Relaxed structures from a DFT study of an O vacancy near the interface of orthorhombic Hf0.5Zr0.5O2(100) on amorphous Al2O3

They can include metastable forms and reference structures, such as a clean host or a free molecule. Learned potentials proposed many of the starting structures, and made any amorphous part.

A periodic cell (Al54Hf25O180Zr25), relaxed in r2SCAN:
284
Lattice="11.3069 0 0 0.0483 11.343 0 0 0 24.4208" pbc="T T T"
O 7.116 3.967 0.028
O 6.208 1.594 0.085
O 3.611 8.202 0.095
O 7.482 8.743 0.123
O 4.494 10.778 0.08
O 1.396 3.427 0.173
O 4.694 4.49 0.217
O 8.616 6.146 0.155
O 10.072 10.104 0.371
O 8.994 2.192 0.495
O 11.13 6.474 0.513
O 1.826 11.004 0.511
Zr 6.431 11.088 0.933
Zr 4.138 6.4 1.044
Zr 1.907 1.665 1.141
Zr 8.863 4.271 1.143
Zr 11.092 8.349 1.219
Hf 1.07 5.086 1.419
Hf 9.874 0.632 1.544
Hf 5.544 3.043 1.451
Hf 7.538 7.233 1.495
Hf 3.25 9.742 1.458
O 3.788 1.823 1.791
O 8.172 10.961 1.962
O 10.65 4.05 2.071
O 1.546 8.602 2.054
O 5.928 6.174 2.221
O 9.441 7.933 2.406
O 0.414 1.142 2.493
O 2.797 5.645 2.519
O 5.09 10.216 2.459
O 7.31 3.416 2.552
O 6.065 1.22 2.698
O 3.865 8.005 2.722
O 1.631 3.401 2.783
O 8.366 5.684 2.789
O 10.581 10.274 2.85
O 0.376 6.404 3.104
O 7.096 8.548 3.107
O 2.644 10.941 3.12
O 9.393 1.766 3.218
O 4.875 3.938 3.211
Zr 4.354 0.643 3.722
Zr 8.81 9.663 3.709
Zr 11.147 2.897 3.785
Zr 2.115 7.433 3.786
Zr 6.59 5.133 3.861
Hf 7.556 1.845 4.072
Hf 3.073 4.087 4.111
Hf 9.88 6.371 4.072
Hf 5.327 8.656 4.086
Hf 0.805 10.899 4.098
O 3.172 2.021 4.621
O 0.941 8.861 4.642
O 7.713 11.117 4.622
O 9.998 4.34 4.66
O 5.436 6.615 4.692
O 0.146 1.278 5.132
O 2.411 5.825 5.127
O 9.215 8.097 5.087
O 4.687 10.391 5.119
O 6.936 3.532 5.185
O 5.8 1.303 5.372
O 1.309 3.551 5.409
O 8.091 5.834 5.381
O 3.553 8.129 5.379
O 10.36 10.371 5.428
O 8.838 2.018 5.832
O 4.343 4.287 5.842
O 11.124 6.562 5.815
O 6.62 8.847 5.807
O 2.086 11.078 5.837
Zr 1.95 1.786 6.412
Zr 8.744 4.084 6.419
Zr 4.225 6.364 6.412
Zr 11.006 8.629 6.405
Zr 6.507 10.902 6.394
Hf 9.978 0.612 6.727
Hf 5.494 2.872 6.749
Hf 0.961 5.142 6.729
Hf 7.762 7.418 6.716
Hf 3.259 9.693 6.746
O 3.787 1.705 7.3
O 10.583 3.973 7.303
O 6.081 6.247 7.252
O 1.538 8.573 7.294
O 8.317 10.811 7.309
O 0.454 1.102 7.743
O 2.731 5.652 7.716
O 7.261 3.403 7.772
O 9.523 7.944 7.766
O 5.05 10.194 7.804
O 6.149 1.145 8.041
O 8.453 5.665 7.997
O 3.903 7.948 8.007
O 10.651 10.194 8.032
O 1.614 3.38 8.061
O 9.398 1.754 8.492
O 4.895 3.968 8.497
O 0.375 6.279 8.459
O 7.161 8.499 8.461
O 2.685 10.797 8.506
Zr 6.625 5.153 9.025
Zr 2.123 7.374 9.019
Zr 4.392 0.572 9.057
Zr 11.108 2.855 9.063
Zr 8.845 9.704 9.088
Hf 0.823 10.809 9.303
Hf 7.604 1.846 9.428
Hf 3.097 3.995 9.376
Hf 9.884 6.382 9.363
Hf 5.384 8.57 9.414
O 5.365 6.527 9.833
O 3.188 1.956 9.945
O 0.926 8.798 9.917
O 10.059 4.355 10.003
O 7.704 11.163 9.974
O 0.187 1.177 10.318
O 2.44 5.717 10.252
O 7.008 3.577 10.368
O 9.298 8.102 10.423
O 4.737 10.32 10.521
O 8.058 5.88 10.56
O 10.297 10.427 10.636
O 5.73 1.342 10.727
O 1.301 3.467 10.735
O 3.518 8.053 10.675
O 6.781 8.88 11.018
O 8.88 2.006 11.178
O 4.353 4.215 11.24
O 11.118 6.593 11.193
O 2.103 10.899 11.2
Zr 1.875 1.539 11.547
Zr 8.618 4.155 11.673
Zr 4.098 6.264 11.652
Zr 11.058 8.746 11.658
Zr 6.514 10.853 11.715
Hf 0.795 5.038 11.91
Hf 7.878 7.41 11.977
Hf 3.388 9.53 12.127
Hf 10.004 0.602 12.184
Hf 5.326 2.724 12.237
O 5.905 6.823 12.353
O 10.444 4.102 12.674
O 2.347 5.921 12.746
O 8.44 10.67 12.717
O 3.415 1.951 12.788
O 1.502 8.524 12.803
O 0.385 1.622 12.951
O 7.087 3.387 12.994
O 8.319 5.701 13.124
O 9.67 8.072 13.134
O 11.112 10.348 13.118
O 6.107 0.911 13.225
O 5.197 9.79 13.2
O 3.813 7.697 13.449
O 7.378 8.255 13.84
O 9.418 1.954 13.922
O 1.359 3.872 13.904
Al 5.625 7.786 13.907
O 2.859 10.439 13.91
Al 10.963 2.958 13.965
Al 2.103 7.155 14.063
Al 8.668 9.5 14.095
Al 2.873 2.888 14.204
O 4.4 3.782 14.152
Al 1.189 9.912 14.206
Al 7.915 2.718 14.381
O 0.305 6.356 14.477
Al 10.172 7.343 14.745
Al 7.684 5.716 14.774
O 5.93 6.065 14.807
Al 6.393 0.325 14.854
Al 4.205 9.942 15.016
Al 4.471 5.16 15.21
O 1.575 8.42 15.304
O 7.763 10.539 15.275
Al 0.96 4.946 15.413
O 2.755 5.811 15.367
O 10.037 9.04 15.396
O 6.984 1.81 15.511
O 8.109 4.12 15.452
O 5.256 8.511 15.505
O 2.265 2.13 15.575
O 10.811 3.837 15.611
O 0.756 10.977 15.638
O 8.911 6.601 15.746
O 5.047 11.326 15.805
Al 1.594 0.914 16.533
O 3.228 9.939 16.539
Al 10.993 9.966 16.59
Al 9.387 3.939 16.702
O 4.432 4.87 16.962
Al 6.1 8.127 17.014
Al 2.199 8.646 16.962
Al 8.176 10.287 16.978
Al 7.32 1.981 17.204
O 1.158 5.234 17.231
O 9.065 2.291 17.337
O 7.837 8.606 17.333
O 6.637 6.431 17.441
O 9.778 10.872 17.431
Al 2.915 5.665 17.474
Al 4.326 11.008 17.489
O 7.244 0.283 17.749
Al 8.554 6.871 17.67
O 2.786 0.672 17.842
O 0.416 1.31 17.818
O 3.097 7.389 17.769
O 0.716 9.207 17.83
O 6.428 3.199 17.939
Al 5.916 4.838 17.929
O 5.349 9.431 17.926
O 9.021 5.074 18.003
O 10.326 7.176 18.248
Al 10.038 1.128 18.337
Al 0.208 5.874 18.593
O 4.999 0.292 19.036
Al 1.657 1.103 19.189
O 3.102 5.36 19.302
Al 11.339 8.349 19.3
Al 6.804 0.152 19.45
O 1.216 7.027 19.478
Al 5.021 9.234 19.616
O 5.807 4.921 19.695
O 7.977 6.805 19.72
O 10.218 2.214 19.798
O 1.694 2.854 19.766
O 10.871 4.793 19.817
Al 3.061 7.253 19.756
O 3.238 9.22 19.845
O 8.919 0.244 19.879
O 5.002 7.49 19.857
Al 9.047 5.152 19.976
O 9.822 8.926 20.141
O 0.602 11.276 20.101
Al 3.081 3.896 20.248
O 4.421 2.775 20.316
O 8.094 3.742 20.33
Al 6.299 6.442 20.339
O 6.453 10.037 20.348
Al 4.125 1.007 20.403
O 6.889 1.626 20.37
Al 0.111 3.258 20.438
Al 6.242 3.332 20.46
Al 8.634 2.034 20.632
Al 2.074 10.277 20.727
Al 10.283 10.607 20.673
O 0.812 8.983 20.954
Al 8.894 7.713 21.142
O 9.31 6.016 21.584
O 3.027 7.207 21.793
O 4.925 0.314 21.905
O 2.533 4.329 21.936
O 7.737 8.706 22.048
O 0.23 2.805 22.143
O 6.393 6.266 22.079
Al 6.278 10.353 22.088
O 6.198 3.513 22.274
O 8.748 2.085 22.407
O 0.465 6.381 22.435
Al 0.271 8.139 22.397
O 2.763 10.151 22.402
O 10.266 10.598 22.416
O 5.277 8.925 22.525
Al 2.127 5.934 22.639
Al 3.574 8.591 22.791
Al 1.806 3.024 22.926
O 9.871 8.017 22.911
Al 3.636 0.17 23.128
Al 6.565 7.806 23.102
Al 10.057 6.029 23.299
O 7.416 10.904 23.347
O 2.735 1.633 23.38
Al 7.273 2.497 23.367
Al 10.191 2.494 23.427
Al 6.041 4.983 23.392
Al 8.83 9.606 23.395
O 10.039 4.251 23.781
O 0.822 8.968 23.814
Al 0.246 10.704 23.811
O 11.156 1.118 24.23
O 5.915 6.707 24.332
O 2.414 5.855 24.368

A periodic cell (Al54Hf25O180Zr25, charge +2), relaxed in HSE06:
284
Lattice="11.3069 0 0 0.0483 11.343 0 0 0 24.4208" pbc="T T T"
O 3.559 8.185 0.101
O 7.398 8.459 0.065
O 4.716 10.593 0.055
O 6.299 1.591 0.2
O 1.574 3.227 0.179
O 8.72 6.113 0.227
O 2.374 0.028 0.29
O 4.692 4.368 0.301
O 9.887 10.024 0.316
O 8.976 2.204 0.41
O 11.249 6.565 0.526
Zr 4.159 6.38 1.053
Zr 6.442 11.12 1.055
Zr 8.904 4.28 1.168
Zr 11.133 8.441 1.177
Zr 2.037 1.666 1.403
Hf 1.101 5.061 1.406
Hf 9.866 0.615 1.527
Hf 5.603 3.057 1.531
Hf 3.362 9.769 1.453
Hf 7.716 7.259 1.611
O 3.925 1.866 1.924
O 1.566 8.755 2.008
O 8.21 10.951 2.025
O 10.704 4.035 2.057
O 6.046 6.239 2.137
O 0.4 1.137 2.448
O 9.546 7.958 2.439
O 2.805 5.633 2.506
O 5.099 10.245 2.531
O 7.37 3.452 2.562
O 3.889 8.011 2.708
O 6.131 1.222 2.793
O 1.66 3.393 2.826
O 8.456 5.673 2.835
O 10.609 10.3 2.792
O 2.648 11.101 3.013
O 0.447 6.393 3.097
O 7.168 8.603 3.135
O 9.418 1.797 3.164
O 4.941 4.037 3.241
Zr 4.415 0.666 3.802
Zr 11.154 2.909 3.807
Zr 2.143 7.438 3.769
Zr 8.871 9.704 3.76
Zr 6.643 5.162 3.866
Hf 7.618 1.867 4.12
Hf 3.12 4.118 4.143
Hf 9.964 6.388 4.111
Hf 5.372 8.657 4.114
Hf 0.845 10.895 4.087
O 0.986 8.869 4.618
O 3.249 2.064 4.651
O 10.071 4.364 4.678
O 5.489 6.631 4.674
O 7.8 11.151 4.68
O 0.2 1.287 5.089
O 2.458 5.861 5.11
O 9.264 8.118 5.099
O 4.731 10.402 5.138
O 6.975 3.568 5.183
O 5.858 1.312 5.412
O 1.356 3.563 5.424
O 8.149 5.851 5.391
O 3.599 8.143 5.365
O 10.415 10.384 5.404
O 8.923 2.074 5.811
O 11.185 6.599 5.818
O 6.66 8.873 5.807
O 2.15 11.103 5.782
O 4.375 4.326 5.856
Zr 1.981 1.798 6.413
Zr 8.769 4.114 6.439
Zr 4.253 6.386 6.417
Zr 11.033 8.646 6.418
Zr 6.539 10.909 6.43
Hf 10.002 0.625 6.731
Hf 0.991 5.15 6.745
Hf 7.792 7.432 6.732
Hf 5.512 2.895 6.768
Hf 3.288 9.708 6.752
O 6.104 6.276 7.248
O 3.803 1.74 7.314
O 10.601 4.021 7.32
O 1.558 8.615 7.291
O 8.344 10.851 7.329
O 0.474 1.126 7.701
O 2.757 5.689 7.698
O 7.285 3.426 7.755
O 9.555 7.966 7.763
O 5.072 10.218 7.808
O 8.465 5.688 8.002
O 3.919 7.971 7.993
O 10.667 10.216 8.017
O 6.16 1.165 8.057
O 1.631 3.403 8.065
O 9.425 1.785 8.475
O 4.924 3.992 8.502
O 0.405 6.308 8.454
O 7.19 8.538 8.453
O 2.706 10.835 8.479
Zr 6.646 5.166 9.027
Zr 2.142 7.388 9.008
Zr 4.409 0.59 9.065
Zr 11.129 2.872 9.056
Zr 8.868 9.72 9.094
Hf 0.85 10.809 9.294
Hf 7.632 1.849 9.434
Hf 3.124 3.995 9.387
Hf 9.911 6.388 9.369
Hf 5.407 8.582 9.412
O 5.396 6.544 9.823
O 0.942 8.808 9.914
O 3.217 1.968 9.957
O 10.103 4.368 10.022
O 7.731 11.171 9.992
O 2.475 5.737 10.229
O 0.225 1.193 10.263
O 7.062 3.596 10.337
O 9.308 8.115 10.409
O 4.751 10.338 10.511
O 8.087 5.883 10.559
O 3.532 8.069 10.647
O 10.309 10.441 10.623
O 5.754 1.352 10.735
O 1.323 3.48 10.73
O 6.794 8.905 11.014
O 8.904 2.023 11.174
O 4.373 4.235 11.243
O 11.133 6.61 11.18
O 2.11 10.916 11.182
Zr 1.861 1.55 11.528
Zr 4.088 6.281 11.626
Zr 11.049 8.752 11.638
Zr 8.626 4.152 11.67
Zr 6.51 10.863 11.709
Hf 0.78 5.04 11.901
Hf 7.866 7.409 11.966
Hf 3.379 9.536 12.109
Hf 9.985 0.595 12.193
Hf 5.296 2.719 12.252
O 5.893 6.848 12.327
O 10.449 4.114 12.688
O 2.345 5.899 12.736
O 8.417 10.685 12.746
O 3.394 1.941 12.768
O 1.481 8.524 12.793
O 0.359 1.632 12.911
O 7.081 3.378 12.981
O 8.304 5.693 13.113
O 9.642 8.077 13.096
O 11.103 10.341 13.085
O 6.085 0.913 13.233
O 5.185 9.788 13.175
O 3.791 7.694 13.38
Al 5.586 7.832 13.85
O 9.406 1.963 13.934
O 7.356 8.245 13.857
O 2.837 10.428 13.906
Al 10.963 2.948 13.967
O 1.362 3.841 13.958
Al 2.095 7.162 14.034
Al 8.626 9.5 14.107
Al 2.849 2.811 14.227
O 4.372 3.727 14.165
Al 1.161 9.89 14.181
Al 7.893 2.715 14.377
O 0.298 6.378 14.452
Al 7.653 5.721 14.749
Al 10.146 7.342 14.692
O 5.895 6.066 14.764
Al 6.361 0.328 14.85
Al 4.139 9.963 15.034
Al 4.434 5.161 15.131
O 2.745 5.828 15.346
O 1.622 8.428 15.293
O 7.704 10.534 15.298
Al 0.929 4.965 15.389
O 10.004 9.032 15.353
O 6.973 1.804 15.536
O 2.255 1.92 15.508
O 8.05 4.115 15.475
O 5.148 8.505 15.462
O 10.791 3.847 15.604
O 0.71 10.927 15.61
O 8.907 6.592 15.707
O 5.035 11.297 15.823
Al 1.776 0.664 16.533
Al 10.897 9.994 16.556
O 3.077 10.133 16.602
Al 9.381 3.928 16.677
O 4.423 4.886 16.892
Al 6.119 8.116 16.898
Al 2.12 8.716 16.97
Al 8.067 10.329 17.012
Al 7.342 1.964 17.217
O 1.151 5.274 17.196
O 6.686 6.448 17.314
O 7.823 8.622 17.318
O 9.074 2.283 17.374
Al 2.904 5.73 17.371
O 9.681 10.912 17.381
Al 4.385 11.014 17.535
Al 8.578 6.869 17.597
O 3.037 7.442 17.721
O 7.035 0.298 17.812
Al 5.934 4.91 17.761
O 0.614 9.254 17.821
O 5.317 9.349 17.822
O 3.061 0.911 17.852
O 0.536 1.062 17.886
O 6.412 3.198 17.994
O 9.015 5.066 17.962
O 10.303 7.186 18.202
Al 10.1 1.098 18.372
Al 0.209 5.917 18.558
Al 1.874 1.313 19.069
O 3.099 5.453 19.233
Al 11.227 8.412 19.294
O 4.905 11.08 19.354
Al 6.535 0.207 19.527
O 5.785 5.011 19.502
O 1.136 7.093 19.492
Al 4.799 9.266 19.473
O 8.955 0.381 19.718
O 1.789 2.994 19.673
O 7.994 6.693 19.721
Al 2.972 7.256 19.704
O 3.066 9.118 19.738
O 10.305 2.245 19.798
O 10.901 4.793 19.755
Al 6.312 3.354 19.879
Al 9.081 5.115 19.906
O 5.041 7.585 19.875
O 9.619 8.781 20.105
O 8.069 3.733 20.218
Al 3.137 4.017 20.199
O 6.818 1.701 20.322
Al 6.293 6.449 20.293
O 4.511 2.934 20.356
Al 0.202 3.286 20.417
O 1.688 0.364 20.451
Al 8.659 2.061 20.575
O 7.104 10.344 20.681
Al 8.931 10.287 20.7
Al 2.09 10.107 20.812
O 0.644 9.11 20.924
Al 8.901 7.487 21.168
O 9.386 5.858 21.598
O 3.027 7.233 21.767
Al 4.822 2.071 21.872
O 2.59 4.394 21.896
O 6.429 6.043 21.991
O 7.747 8.45 22.046
O 0.348 2.84 22.135
O 5.07 0.365 22.162
O 2.954 10.071 22.35
Al 6.256 10.38 22.278
O 9.693 10.469 22.259
O 8.795 2.139 22.35
O 0.522 6.439 22.445
Al 0.267 8.178 22.374
O 5.353 8.85 22.428
O 6.043 3.202 22.458
Al 2.168 5.962 22.636
O 3.262 1.861 22.813
Al 3.685 8.528 22.8
Al 1.946 3.029 22.889
O 9.898 7.923 22.938
Al 6.516 7.603 23.029
Al 3.579 0.101 23.294
Al 10.138 6.015 23.327
Al 10.271 2.524 23.364
Al 5.951 4.852 23.395
Al 10.965 10.688 23.444
Al 7.462 2.452 23.546
Al 8.65 9.367 23.458
O 7.389 10.743 23.566
O 0.712 9.27 23.686
O 10.202 4.252 23.847
O 11.034 0.973 24.077
O 5.611 6.543 24.088
O 7.197 4.022 24.402
O 2.45 5.77 24.353

A periodic cell (Al54Hf25O180Zr25, charge +1, net moment 1 μB), relaxed in HSE06:
284
Lattice="11.3069 0 0 0.0483 11.343 0 0 0 24.4208" pbc="T T T"
O 6.193 1.601 0.095
O 7.104 3.971 0.084
O 3.613 8.178 0.117
O 7.555 8.652 0.093
O 4.487 10.762 0.086
O 1.387 3.393 0.163
O 4.696 4.493 0.22
O 8.63 6.097 0.166
O 10.087 10.056 0.392
O 8.931 2.175 0.458
O 11.134 6.454 0.503
O 1.827 10.999 0.49
Zr 6.402 11.128 0.965
Zr 1.903 1.644 1.139
Zr 4.147 6.383 1.057
Zr 8.866 4.252 1.163
Zr 11.105 8.297 1.241
Hf 1.079 5.066 1.42
Hf 5.534 3.051 1.467
Hf 7.558 7.21 1.51
Hf 3.249 9.735 1.47
Hf 9.861 0.613 1.558
O 3.772 1.829 1.787
O 8.151 10.957 1.954
O 10.652 4.041 2.065
O 1.536 8.625 2.074
O 5.927 6.186 2.236
O 9.451 7.927 2.422
O 0.416 1.144 2.488
O 2.795 5.652 2.521
O 5.084 10.228 2.464
O 7.305 3.419 2.571
O 6.049 1.227 2.707
O 3.855 8.011 2.735
O 1.625 3.408 2.785
O 8.368 5.673 2.795
O 10.541 10.31 2.877
O 0.378 6.432 3.076
O 7.098 8.554 3.093
O 2.645 10.961 3.108
O 9.393 1.789 3.194
O 4.877 3.959 3.213
Zr 4.344 0.639 3.732
Zr 8.79 9.658 3.716
Zr 11.148 2.895 3.782
Zr 2.114 7.436 3.79
Zr 6.59 5.133 3.867
Hf 7.559 1.852 4.082
Hf 3.073 4.092 4.118
Hf 9.887 6.375 4.081
Hf 5.331 8.652 4.092
Hf 0.803 10.9 4.105
O 3.193 2.032 4.628
O 7.738 11.127 4.628
O 10.024 4.347 4.662
O 5.459 6.625 4.707
O 0.958 8.867 4.652
O 0.155 1.289 5.122
O 2.418 5.836 5.122
O 9.223 8.108 5.089
O 4.699 10.397 5.115
O 6.942 3.543 5.187
O 5.816 1.303 5.376
O 1.323 3.552 5.41
O 8.107 5.835 5.38
O 3.566 8.129 5.384
O 10.391 10.373 5.449
O 8.857 2.042 5.817
O 4.354 4.31 5.838
O 11.141 6.583 5.803
O 6.641 8.871 5.794
O 2.105 11.101 5.826
Zr 1.957 1.791 6.407
Zr 8.753 4.09 6.415
Zr 4.232 6.369 6.411
Zr 11.014 8.636 6.408
Zr 6.514 10.907 6.393
Hf 9.983 0.622 6.726
Hf 5.497 2.882 6.748
Hf 0.967 5.15 6.727
Hf 7.767 7.427 6.715
Hf 3.263 9.704 6.745
O 3.785 1.732 7.305
O 10.583 4.003 7.307
O 6.081 6.277 7.259
O 1.537 8.606 7.306
O 8.317 10.84 7.317
O 0.461 1.121 7.729
O 2.736 5.676 7.711
O 7.268 3.422 7.758
O 9.529 7.961 7.761
O 5.055 10.214 7.794
O 6.146 1.162 8.04
O 8.451 5.682 7.99
O 3.9 7.966 8.007
O 10.647 10.212 8.041
O 1.614 3.4 8.057
O 0.388 6.311 8.447
O 9.414 1.784 8.479
O 4.909 3.994 8.489
O 7.176 8.531 8.452
O 2.699 10.825 8.498
Zr 4.395 0.587 9.048
Zr 11.117 2.869 9.049
Zr 6.633 5.165 9.014
Zr 2.128 7.39 9.01
Zr 8.852 9.718 9.082
Hf 0.834 10.82 9.299
Hf 7.616 1.858 9.416
Hf 3.108 4.009 9.369
Hf 9.891 6.399 9.351
Hf 5.394 8.579 9.406
O 5.389 6.543 9.835
O 3.214 1.975 9.947
O 0.953 8.819 9.929
O 10.094 4.379 10.002
O 7.734 11.18 9.981
O 2.457 5.74 10.246
O 0.212 1.199 10.299
O 7.046 3.598 10.342
O 9.311 8.125 10.419
O 8.08 5.891 10.549
O 4.755 10.339 10.514
O 10.323 10.441 10.638
O 5.755 1.353 10.715
O 1.324 3.484 10.722
O 3.537 8.066 10.67
O 6.793 8.906 11.009
O 8.909 2.035 11.163
O 4.374 4.247 11.227
O 11.138 6.628 11.172
O 2.121 10.931 11.2
Zr 1.882 1.566 11.532
Zr 4.108 6.284 11.641
Zr 11.068 8.764 11.648
Zr 8.639 4.165 11.652
Zr 6.528 10.869 11.695
Hf 0.809 5.071 11.873
Hf 7.881 7.422 11.96
Hf 3.398 9.547 12.114
Hf 10.015 0.619 12.172
Hf 5.33 2.738 12.216
O 5.908 6.854 12.342
O 10.475 4.143 12.658
O 2.357 5.921 12.747
O 8.445 10.687 12.708
O 3.422 1.983 12.762
O 1.508 8.543 12.8
O 0.387 1.65 12.929
O 7.102 3.392 12.955
O 8.329 5.715 13.098
O 9.686 8.092 13.135
O 11.115 10.357 13.123
O 6.113 0.916 13.21
O 5.211 9.796 13.198
O 3.817 7.712 13.435
O 7.399 8.254 13.844
O 9.427 1.996 13.907
Al 10.969 2.994 13.944
Al 5.63 7.819 13.889
O 2.875 10.445 13.906
O 1.384 3.846 13.967
O 4.42 3.803 14.141
Al 2.115 7.168 14.053
Al 8.687 9.511 14.071
Al 2.912 2.882 14.209
Al 1.206 9.91 14.187
Al 7.91 2.739 14.356
O 0.323 6.383 14.481
Al 7.679 5.765 14.735
Al 10.181 7.355 14.741
Al 6.414 0.327 14.832
O 5.93 6.101 14.792
Al 4.224 9.955 15
Al 4.487 5.179 15.197
O 1.592 8.431 15.304
O 7.802 10.56 15.262
O 8.059 4.157 15.411
Al 0.969 4.969 15.404
O 2.772 5.826 15.376
O 10.033 9.05 15.421
O 7.003 1.81 15.495
O 5.269 8.531 15.498
O 2.449 2.024 15.57
O 10.791 3.899 15.586
O 0.787 10.962 15.643
O 8.933 6.589 15.745
O 5.095 11.306 15.82
Al 1.738 0.829 16.503
O 3.235 9.964 16.531
Al 9.35 4.041 16.628
Al 11.032 9.95 16.588
Al 8.247 10.307 16.944
O 4.471 4.896 16.953
Al 6.136 8.154 16.988
Al 2.222 8.646 16.957
Al 7.335 1.998 17.183
O 9.088 2.364 17.235
O 1.183 5.208 17.226
O 7.871 8.642 17.334
O 6.657 6.473 17.43
O 9.849 10.925 17.448
Al 2.936 5.66 17.451
Al 4.382 10.98 17.499
O 0.529 1.368 17.735
Al 8.551 6.883 17.684
O 7.357 0.304 17.772
O 3.088 7.38 17.783
O 0.72 9.168 17.835
O 2.832 0.606 17.916
O 6.455 3.216 17.924
Al 5.964 4.862 17.906
O 5.352 9.409 17.936
O 8.956 5.077 18
Al 10.15 1.258 18.093
O 10.336 7.11 18.273
Al 0.236 5.815 18.6
O 5.084 0.282 19.009
Al 1.664 1.087 19.142
O 3.11 5.323 19.291
Al 11.333 8.291 19.297
Al 6.948 0.047 19.47
O 1.216 6.972 19.495
Al 4.992 9.216 19.619
O 10.202 2.01 19.739
O 10.858 4.66 19.743
O 5.907 4.964 19.675
O 7.986 6.829 19.72
O 1.71 2.76 19.825
Al 3.058 7.211 19.75
O 3.214 9.211 19.815
Al 9.048 5.118 19.941
O 4.974 7.479 19.883
O 8.719 0.125 20.14
O 9.832 8.921 20.115
O 0.706 11.242 20.117
O 8.154 3.641 20.29
Al 3.057 3.883 20.267
O 6.725 1.601 20.382
O 4.481 2.885 20.362
Al 0.067 3.131 20.409
Al 6.317 6.489 20.351
O 6.399 10.002 20.37
Al 4.767 1.175 20.468
Al 6.326 3.433 20.495
Al 8.594 1.92 20.652
Al 10.265 10.588 20.691
Al 2.032 10.127 20.755
O 0.785 8.901 20.967
Al 8.913 7.7 21.143
O 9.333 5.98 21.54
O 3.019 7.19 21.808
O 2.495 4.304 21.937
O 4.995 0.281 21.977
O 7.742 8.717 22.034
O 0.193 2.741 22.121
O 6.434 6.257 22.084
Al 6.342 10.264 22.128
O 6.291 3.526 22.301
O 8.742 2.046 22.401
O 0.461 6.338 22.446
Al 0.264 8.09 22.431
O 2.801 10.124 22.368
O 10.319 10.562 22.428
O 5.3 8.878 22.565
Al 2.124 5.909 22.656
Al 3.599 8.556 22.818
Al 1.77 2.987 22.913
O 9.858 7.976 22.88
Al 3.643 0.15 23.127
Al 6.604 7.771 23.123
O 2.715 1.601 23.337
Al 10.053 5.98 23.293
Al 10.177 2.459 23.429
Al 6.066 4.983 23.424
Al 8.845 9.571 23.428
O 7.428 10.858 23.412
Al 7.344 2.494 23.457
O 10.024 4.21 23.778
O 0.825 8.932 23.83
Al 0.249 10.672 23.841
O 11.123 1.093 24.254
O 5.922 6.681 24.34
O 2.424 5.831 24.379
